Calculated properties

CuGa$_{3}$La$_{2}$Zn$_{4}$ [C222] was studied in DFT-PBEsol, where its N(E) within ~0.4 eV of E$_{F}$ equals 0.470 states/eV per atom.
A neutral Tl vacancy (10-fold site) in Tl3CoCl5 [I4/mcm] (36-atom cell) was studied in r2SCAN+rVV10, where its net spin magnetization integrated over the cell equals 13 Bohr magnetons and its maximum atom-resolved spin moment equals 2.605 Bohr magnetons.
A (100) slab of ClO$_{2}$SbSr [Cmcm] (11.3 Å thick layer) was studied in DFT-PBEsol, where its valence band maximum below the vacuum level equals 6.08 eV.
Within DFT-PBEsol, a Rb-for-Ra substitution in O$_{6}$Ra$_{2}$SnZr [Fm$\bar{3}$m] (1/8 substitution) is found to have a substitution energy E$_{sub}$ of 4.21 eV.
Within DFT (r2SCAN), a (110) slab of Co$_{4}$NiPd$_{2}$Pt$_{3}$ [P4/mmm] (5.6 Å thick layer) is found to have a work function Φ of 4.95 eV.
An O-for-N substitution (next to 6 Ta) in CN$_{3}$Nb$_{2}$Ta$_{2}$ [P$\bar{3}$m1] (O doping level: 16.7%) was studied in PBEsol+DMFT, where its largest paramagnetic-state d-shell local moment at long times equals 0.067 Bohr magnetons and its largest instantaneous d-shell magnetic moment equals 1.643 Bohr magnetons.
A Br-for-S substitution (site 1 of 5) in 15R-SZn (1/15 substitution) was studied in DFT (r2SCAN), where its a-axis lattice constant equals 3.846 Å, its unit cell dimension c equals 47.37 Å, its mean dopant–neighbour distance over the 4 closest atoms equals 2.654 Å and its ΔV$_{atom}$/V$_{atom}$ equals 3.312 %.
Within DFT-PBEsol, a Hf-for-Mo substitution (site 3 of 3) in Mo$_{5}$Ta$_{6}$W [C2/m] (1/10 substitution) is found to have an a-axis lattice constant of 7.872 Å, a unit-cell edge length b of 13.62 Å, a unit cell dimension c of 4.549 Å, a mean dopant–neighbour distance over the 8 closest atoms of 2.849 Å and a ΔV$_{atom}$/V$_{atom}$ of 1.407 %.
A Cd-for-In substitution (14-fold site) in Cu$_{2}$In$_{2}$Pd$_{2}$TiZr [P$\bar{4}$m2] (1/8 substitution) was studied in DFT (r2SCAN), where its substitution energy E$_{sub}$ equals 0.61 eV.
Within r2SCAN+SOC, a (100) slab of AuBaGeIn$_{2}$ [I4mm] (9.3 Å thick layer) is found to have a work function Φ of 3.65 eV.
A (100) slab of CuMg$_{4}$Zn [I422] (16.4 Å thick layer) was studied in optB88-vdW, where its calculated electronic band gap equals 0.00 eV.
A (10$\bar{1}$0) slab of Ta$_{2}$Zr [P6$_{3}$/mmc] (9.6 Å thick layer) was studied in DFT (LDA) (remark: doubtful: it includes the strain energy of another functional's geometry), where its γ$_{surf}$ equals 2.43 J m⁻².
Within r2SCAN+rVV10, a (0001) slab of Co$_{3}$Ni$_{3}$Pt [P6$_{3}$/m] (10.2 Å thick layer) is found to have a magnetization M of 1.22 Bohr magnetons per atom.
A (010) slab of AlIn$_{2}$N$_{2}$P [Imm2] (10.0 Å thick layer) was studied in DFT-PBEsol, where its calculated electronic band gap equals 0.00 eV.
Within hybrid DFT (HSE06), a (110) slab of Ir$_{4}$MgSc$_{5}$ [P4/mmm] (4.4 Å thick layer) is found to have a work function Φ of 3.62 eV.
A neutral vacancy on the Ca sublattice in Ca$_{4}$Mg [I4/m] (25-atom simulation cell, Ca-rich chemical potentials) was studied in PET-OMat-S (machine-learned potential), where its E$_{form}$ equals 0.81 eV.